[DFT (PBEsol)] YLa (#187): elastic constant C13 = 23.94 GPa, elastic constant C33 = 60.37 GPa, elastic constant C44 = 16.16 GPa
[DFT (PBEsol)] WSiC2 (P3m1): elastic constant C13 = 130.5 GPa, elastic constant C33 = 496.3 GPa, elastic constant C44 = 71.96 GPa
[PBE+D3(BJ)] SiV₂MoO₁₀ (#81): elastic constant C13 = 17.18 GPa, elastic constant C33 = 34.78 GPa, elastic constant C44 = 24.88 GPa
[DFT (PBEsol)] In₂Sc₃N₅ (#166): elastic constant C13 = 102.4 GPa, elastic constant C33 = 373.8 GPa, elastic constant C44 = 95.16 GPa
[DFT (PBEsol)] ZnCdMg₂O₄ (#99): elastic constant C13 = 119.5 GPa, elastic constant C33 = 202.5 GPa, elastic constant C44 = 76.43 GPa
[DFT (PBEsol)] HgCd₅S₅Se (#157): elastic constant C13 = 43.38 GPa, elastic constant C33 = 92.98 GPa, elastic constant C44 = 14.27 GPa, Poisson's ratio (Hill average) = 0.372
[DFT (PBE)] zinc silicon nitride (#160): elastic constant C13 = 82.54 GPa, elastic constant C33 = 344.3 GPa, elastic constant C44 = 75.52 GPa
[rVV10] GeSb₂S₂Te₂ (#160): elastic constant C13 = 23.18 GPa, elastic constant C33 = 42.67 GPa, elastic constant C44 = 21.65 GPa, Poisson's ratio (Hill average) = 0.269
[DFT (PBEsol)] Sn₂CdMgO₆ (#146): elastic constant C13 = 84.45 GPa, elastic constant C33 = 186.6 GPa, elastic constant C44 = 48.90 GPa
[PBE+D3(BJ)] MoTiS₂Te₂ (#187): elastic constant C13 = 23.88 GPa, elastic constant C33 = 74.92 GPa, elastic constant C44 = 15.84 GPa, largest spin moment on one atom = 0.202 μB, Poisson's ratio (Hill average) = 0.295
[DFT-LDA] Zn₃Cd₂Te₅ (#119): elastic constant C13 = 44.03 GPa, elastic constant C33 = 67.47 GPa, elastic constant C44 = 23.86 GPa
[DFT (PBEsol)] MoTiN₂ (#164): elastic constant C13 = 183.7 GPa, elastic constant C33 = 798.0 GPa, elastic constant C44 = 271.9 GPa, Poisson's ratio (Hill average) = 0.223, longitudinal speed of sound in a polycrystal = 9.281 km/s, transverse speed of sound in a polycrystal = 5.543 km/s
[DFT (PBEsol)] lithium gallium disulfide (#164): elastic constant C13 = 22.96 GPa, elastic constant C33 = 103.5 GPa, elastic constant C44 = 23.55 GPa, Poisson's ratio (Hill average) = 0.268, longitudinal speed of sound in a polycrystal = 5.569 km/s, transverse speed of sound in a polycrystal = 3.135 km/s
[DFT (PBEsol)] Sc₂LuYO₆ (#146): elastic constant C13 = 66.05 GPa, elastic constant C33 = 181.7 GPa, elastic constant C44 = 61.36 GPa, Poisson's ratio (Hill average) = 0.264, longitudinal speed of sound in a polycrystal = 6.482 km/s, transverse speed of sound in a polycrystal = 3.671 km/s
[DFT-LDA] Ge₂BiSbTe₅ (#160): elastic constant C13 = 22.39 GPa, elastic constant C33 = 53.90 GPa, elastic constant C44 = 14.25 GPa
[DFT (PBEsol)] Al₃In₂P₂As₃ (#160): elastic constant C13 = 38.83 GPa, elastic constant C33 = 134.5 GPa, elastic constant C44 = 30.90 GPa